one helium atom on suspended monolayer 1H-MoTe2 with a single top-side tellurium vacancy by transition-state theory on r2SCAN+rVV10 (remark: not checked against measurements; rough, by a factor of ten or more; no tunnelling) → log10 of the permeation rate per pore in s⁻¹ from the gas at 1 bar and 25 °C -58.1, common logarithm of the kinetic prefactor in s⁻¹ for transmission through one opening from gas at 1 bar and 25 °C 6.0, log10 of the permeation rate per pore in s⁻¹ from the gas at 1 bar and 400 °C -22.0, common logarithm of the kinetic prefactor in s⁻¹ for transmission through one opening from gas at 1 bar and 400 °C 6.4
one F atom + pristine 1L-MoS2 (1H phase, no substrate) by transition-state theory on rev-vdW-DF2 on r2SCAN+rVV10 geometries (remark: not checked against measurements; bonds of the sheet break open; the atom probably desorbs more easily than it passes; rough, by a factor of ten or more; no tunnelling) → log_10[k(25 °C)/s⁻¹] for crossing the sheet-penetration barrier from the site where it lands -41.4, log_10[k(400 °C)/s⁻¹] for crossing the sheet-penetration barrier from the site where it lands -11.8
one C atom on free-standing monolayer 1H-MoS2 with a double S vacancy spanning both faces at minimum separation by transition-state theory on RPBE-D3(0) on r2SCAN+rVV10 geometries (remark: not checked against measurements; only between two bound sites, not for getting free; rough, by a factor of ten or more; no tunnelling) → log_10[k(25 °C)/s⁻¹] for crossing the sheet-penetration barrier from the site where it lands 4.5, log_10[k(400 °C)/s⁻¹] for crossing the sheet-penetration barrier from the site where it lands 9.3
one C atom on free-standing monolayer 1H-WSe2 with two Se vacancies, one in each face and as close as they can be by transition-state theory on HSE06-D3(BJ) on r2SCAN+rVV10 geometries (remark: not checked against measurements; bonds of the sheet break open; only between two bound sites, not for getting free; rough, by a factor of ten or more; no tunnelling) → log_10[k(25 °C)/s⁻¹] for crossing the sheet-penetration barrier from the site where it lands 8.4, log_10[k(400 °C)/s⁻¹] for crossing the sheet-penetration barrier from the site where it lands 11.0